First-principles data

Crystal  Space group  System  Method  Remark  Result
Mo  Im-3m  in uniaxial strain normal to (110), lateral lattice held  RPBE  not checked against measurements; in r2SCAN an instability sets in before the peak  ideal strength under uniaxial strain (first maximum of the true stress) 41.1 GPa; nominal tensile strain at the stress maximum 27 %
AlRu  No. 221  uniaxial strain ε_zz, z ⊥ (111), ε_xx = ε_yy = ε_xy = 0  PBEsol  not checked against measurements; in r2SCAN an instability sets in before the peak  ideal strength under uniaxial strain (first maximum of the true stress) 33.0 GPa; nominal tensile strain at the stress maximum 33 %
C  No. 227  uniaxial strain ε_zz, z ⊥ (100), ε_xx = ε_yy = ε_xy = 0  r2SCAN  not checked against measurements; in r2SCAN an instability sets in before the peak  ideal strength under uniaxial strain (first maximum of the true stress) 235.1 GPa; nominal tensile strain at the stress maximum 39 %; ideal-strength-to-longitudinal-modulus ratio (σ_ideal/M) 0.211
AlN  No. 186  WZ, uniaxial strain ⊥ (11-20), laterally clamped  HSE06 on r²SCAN geometries  not checked against measurements; in r2SCAN an instability sets in before the peak  ideal strength under uniaxial strain (estimated at the r2SCAN peak strain) 51.9 GPa